Simulation summary

Within PBEsol, BaRu₂BP (space group I4mm, No. 107) is found to have a mean density of states in a window of roughly ±0.4 eV centred on EF of 0.336 states/eV per atom.
Within PBEsol, a two-dimensional (2D) nanosheet of Hf₂ZrS₄Se₂ is found to have an electron affinity χ of 5.20 eV.
Within r²SCANh, In₅Al₂Sb₇ (space group Cm, No. 8) is found to have a theoretical largest eigenvalue gap in the neighborhood of the Fermi level of 0.882 eV and a theoretical energy separation between the highest filled and lowest empty states of 0.882 eV.
The (110) face of NbRhAu (space group I4mm, No. 107) (9.5 Å film) was studied in WC, where its E_vac − EF equals 5.00 eV.